Simulation summary

amorphous InGaZnO4, O atom (bonded to 2 Ga and 2 Zn; 3.80 Å from the defect) at an O vacancy (charge 0; the missing O was bonded to 1 In, 2 Ga and 1 Zn; nearest metals Ga at 1.5 Å, Ga at 1.7 Å, Zn at 2.2 Å, In at 2.4 Å and Ga at 3.5 Å) by HSE06 on r2SCAN geometries (remark: such values missed their lab check; a learned potential made the glass) → ¹⁷O NMR quadrupolar coupling parameter C_Q -3.29 MHz